First-principles data

amorphous oxide with a metal composition of In:Ga:Zn = 10:1:1, O atom (of a hydroxyl; neighbours In at 2.24 Å (which has 5 O), In at 2.29 Å (6 O), In at 2.34 Å (6 O); H at 0.974 Å; 0.97 Å from the defect) at interstitial H (charge +1; as a hydroxyl; nearest metals In at 2.6 Å, In at 2.7 Å, In at 2.8 Å, Ga at 3.0 Å and In at 3.2 Å), broadening = 1 eV, energy calibrated to expt. ZnO peak | r²SCAN with a full core hole (remark: not checked against measurements; a learned potential made the glass) | peak cross-section of the O K-edge absorption (1st of 2 peaks) 1.91 Mb | peak cross-section of the O K-edge absorption (2nd of 2 peaks) 0.63 Mb
amorphous oxide with a metal composition of In:Ga:Zn = 5:1:6, O atom (neighbours Zn at 1.89 Å (which has 4 O), Zn at 1.91 Å (4 O), Zn at 2.07 Å (3 O), In at 2.21 Å (7 O); 2.88 Å from the defect) at an O vacancy (charge 0; the missing O was bonded to 1 In and 3 Zn; nearest metals In at 1.5 Å, Zn at 1.5 Å, Zn at 2.4 Å, Zn at 2.9 Å and In at 3.5 Å), broadening = 1 eV, energy calibrated to expt. ZnO peak | r²SCAN with half a core hole (remark: not checked against measurements; a learned potential made the glass; it may ionize in a larger cell) | peak cross-section of the O K-edge absorption (1st of 4 peaks) 0.99 Mb | peak cross-section of the O K-edge absorption (2nd of 4 peaks) 1.00 Mb | peak cross-section of the O K-edge absorption (3rd of 4 peaks) 0.86 Mb | peak cross-section of the O K-edge absorption (4th of 4 peaks) 0.50 Mb